DFT results

At the r²SCAN level, In3BP4 (P-4m2, No. 115) shows a directional harmonic mean hole mass ⟨1/mh*⟩⁻¹ of 0.183 m_0. According to r²SCAN, Ti2VBi (P4/mmm) has a mean density of states in a window of roughly ±0.2 eV centred on EF of 0.883 states/eV per atom and an average vF of 2.941 10⁵ m/s. At the PET-OMat-S (machine-learned potential) level, LuIrSi3 (I4mm, No. 107) shows an average volume per atom of 17 Å^3/atom. At the GGA-PBEsol level, MgAuZn2 (I4/mmm, No. 139) (on the lattice of MgPdZn2) shows a wavenumber of the lowest-lying optical phonon at the Brillouin zone centre (negative if imaginary) of 112.7 cm⁻¹.